First-principles data

## CdSnS2 [P63mc], (10-10) surface, 14.1 Å film
HISS results
remark: doubtful: the cells may differ in a second way, such as a distortion that only some of them made, so their differences needn't come from the stated change
calculated electronic band gap: 2.0 eV

## Cs2GeCl5Br [I4mm]
HISS results
calculated electronic band gap: 3.8 eV

## Ba4P2O [Cmce]
HSE06 results
calculated electronic band gap: 1.6 eV

## (100) Zr2RuGe2 surface [P4/mbm], d_slab = 16.1 Å
r2SCAN results
calculated electronic band gap: 0.0 eV

## HfSTe [P2/m]
HSE12 results
calculated electronic band gap: 0.0 eV

## (11-20) RbAlPH surface [P63mc], d_slab = 4.0 Å
HSE03 results
calculated electronic band gap: 2.9 eV

## BeCd4S5 [I-4]
HSE06 results
calculated electronic band gap: 2.6 eV

## WRu3Al2, slab cut parallel to the (110) plane, parent-cubic {110} orientation, with a thickness of about 8 Å
LDA results
calculated electronic band gap: 0.0 eV

## Ba2SrRuO5 [Immm]
HSE06 results
calculated electronic band gap: 0.0 eV

## (10-10) NiZn2Al6 surface [P-62m], d_slab = 6.0 Å
HSE06 results
calculated electronic band gap: 0.0 eV

## (110) NbCu2Zn3 surface [P4/mmm], d_slab = 4.0 Å
HSE06 results
calculated electronic band gap: 0.0 eV

## CaMnFeC2 [Fdd2]
r2SCAN results
remark: doubtful
calculated electronic band gap: 0.0 eV

## Ba3SrPd4Te4 [C2]
PBE0 results
calculated electronic band gap: 1.6 eV

## YPt2Cu [I4/mmm]
r2SCAN+SOC results
calculated electronic band gap: 0.0 eV

## Fe13Ir3 [P4/mmm]
HSE06 results
calculated electronic band gap: 0.0 eV

## (11-20) CdZn3Se3Te surface [P3m1], d_slab = 6.2 Å
HSE06 results
calculated electronic band gap: 2.8 eV

## Pd5Al6 [C2/m]
r2SCAN results
calculated electronic band gap: 0.0 eV

## (11-20) CaSb surface [R3m], d_slab = 7.2 Å
PBEsol results
calculated electronic band gap: 0.0 eV

## AuInO2 [R-3m]
HSE06 results
calculated electronic band gap: 1.1 eV

## Ti4Mo3, slab cut parallel to the (10-11) plane, ~11 Å thick ({433} of the parent cubic lattice), outermost Ti replaced by Hf
HSEsol results
calculated electronic band gap: 0.0 eV

## NiPbF6 [R-3]
HISS results
calculated electronic band gap: 4.0 eV

## Ba7GaBi2O2 [I4/mmm]
PBEsol results
calculated electronic band gap: 0.0 eV

## (001) Ba4PtP surface [C2/c], d_slab = 6.3 Å
HSE06 results
calculated electronic band gap: 0.0 eV

## MgBeSn2As4 [I-4]
PBE0 results
calculated electronic band gap: 1.9 eV

## In3Al2P3As2 [Imm2], (100) surface, 4.1 Å film
HSE06 results
calculated electronic band gap: 2.3 eV

## CsK3Ag4F12 [P422]
PBEsol results
calculated electronic band gap: 0.0 eV

## (001) GaSb surface [P42/mnm], d_slab = 8.7 Å
vdW-DF2 results
calculated electronic band gap: 0.5 eV
experiment: bulk GaSb (sphalerite, F-43m): band gap = 0.7 eV

## In4Al5Ga3P6As6 [P1]
PBEsol+SOC results
calculated electronic band gap: 0.6 eV

## (010) ordered Sb2Se1.5Te1.5 surface [Immm], d_slab = 12.1 Å
HISS results
calculated electronic band gap: 0.0 eV
experiment: bulk Sb2Se1.5Te1.5 (alloy): optical gap = 0.09 eV (optical properties)

## DySBr [Pmmn], 2D form, 1L nanosheet
HSE06+D3(BJ) results
calculated electronic band gap: 3.7 eV

## Y2SiS [I41/amd], (101) surface, 10.1 Å film
r2SCAN results
calculated electronic band gap: 0.0 eV

## Au4Cu2Zn3, slab cut parallel to the (001) plane, about 12 Å thick, orientation given in the ordered crystal's axes, with cadmium in place of the outermost gold
HISS results
calculated electronic band gap: 0.0 eV